First-principles data

formula, symmetry, case, method, remark, DOS near EF (about ±0.2 eV) [states/eV per atom]
Ta2NbC3, Immm, "(010) surface, 9.0 Å film", LDA, "doubtful: the k-mesh, or the interpolation on it, may be too coarse", 0.292